First-principles data

crystal	space group	system	method	result
CuBC4N4	P-43m	-1.2% biaxial strain in the (111) plane	DFT-r2SCAN	strain energy 0.688 meV/atom; mean in-plane stress σ<sub>∥</sub> (positive = tensile) -0.564 GPa
SrCuSeF	P4/nmm	-2% uniaxial strain along [110]	DFT-r2SCAN	strain energy 1.532 meV/atom; uniaxial stress (+ tensile, − compressive) -1.366 GPa
TiV2MoO6	R3	+2.4% biaxial strain in the (11-20) plane, other dimensions held	PET-OMat-S (machine-learned potential)	strain energy 12.49 meV/atom; mean in-plane stress σ<sub>∥</sub> (positive = tensile) 7.546 GPa
AlB2-type ZrB2	P6/mmm	-2.4% uniaxial strain along [1-100], other dimensions held	SevenNet-l3i5 (machine-learned potential)	strain energy 8.874 meV/atom; uniaxial stress (+ tensile, − compressive) -11.70 GPa
Si<sub>3</sub>Ge<sub>7</sub>	R3m	-1% (0001) biaxial strain	AM05	strain energy 2.582 meV/atom; mean in-plane stress σ<sub>∥</sub> (positive = tensile) -1.883 GPa
Al<sub>2</sub>AsSb	R3m	+3% strain applied along the [0001] axis	DFT-PBEsol	strain energy 7.573 meV/atom; uniaxial stress (+ tensile, − compressive) 3.141 GPa
GaAl<sub>3</sub>N<sub>4</sub>	Amm2	-0.5% (001) biaxial strain	DFT-PBEsol	strain energy 0.484 meV/atom; mean in-plane stress σ<sub>∥</sub> (positive = tensile) -1.370 GPa
orthorhombic BaSi<sub>2</sub>	Pnma	-0.8% (010) biaxial strain	DFT-r2SCAN	strain energy 0.766 meV/atom; mean in-plane stress σ<sub>∥</sub> (positive = tensile) -0.546 GPa
IrPdO<sub>4</sub>	Cmmm	+0.75% (001) biaxial strain	SevenNet-0 (machine-learned potential)	strain energy 0.713 meV/atom; mean in-plane stress σ<sub>∥</sub> (positive = tensile) 1.379 GPa
TaNbCuAl<sub>3</sub>	R3m	+2% strain applied along the [1-100] axis	vdW-DF3-opt2	strain energy 4.685 meV/atom; uniaxial stress (+ tensile, − compressive) 5.342 GPa
pyrite PtN<sub>2</sub>	-	+1.5% [001] uniaxial strain, lateral dimensions fixed	DFT-r2SCAN	strain energy 4.766 meV/atom; uniaxial stress (+ tensile, − compressive) 10.63 GPa
alpha-GeTe	R3m	+0.5% strain applied along the [1-100] axis	DFT-PBEsol	strain energy 0.155 meV/atom; uniaxial stress (+ tensile, − compressive) 0.378 GPa